1. interstitial O in amorphous In-Ga-Zn-O with an In:Ga:Zn atomic ratio of 1:1:2, mean across sites, E<sub>F</sub> at CBM, reservoir ½O<sub>2</sub>: DFT-r2SCAN (remark: a learned potential made the glass; not checked against measurements, and a related check on crystals missed) formation energy at charge 0 0.73 eV, formation energy at charge -2 -0.92 eV